[r2SCAN meta-GGA] CsKTaBr4I2 (space group I-4m2) (remark: doubtful: the cell and its end members may not have kept one structure): energy of mixing ΔE_mix (reference states: Cs2TaBr4I2 and K2TaBr4I2, both in space group I4/mmm) = 4.304 meV per atom